First-principles data

Cr$_{\mathrm{i}}$ in zinc-blende boron arsenide (in the lowest-lying minimum on its diffusion path) was studied in PBEsol (remark: not checked against measurements), where its isotropic principal value of the elastic dipole (positive if it expands the crystal) (charge +1, Fermi level at the valence band top) equals 11.4 eV.
Within r2SCAN, Ni$_{\mathrm{i}}$ in zinc-blende boron nitride (in the lowest-lying minimum on its diffusion path) (remark: a rival form or path lies close; not checked against measurements) is found to have an isotropic principal value of the elastic dipole (positive if it expands the crystal) (charge +2, Fermi level at the valence band top) of 35.2 eV.
Au$_{\mathrm{Si}}$ in zinc-blende silicon carbide (ground-state structure at each charge state q) was studied in DD-r2SCAN (remark: the spin is unsure; not checked against measurements), where its isotropic principal value of the elastic dipole (positive if it expands the crystal) (charge 0) equals 12.9 eV.